Computed values

## triclinic C$_{12}$H$_{14}$Br$_2$N$_2$O$_4$Zn [P-1]
r²SCAN+rVV10 results
energy separation ΔE to the next valence band: 0.00 eV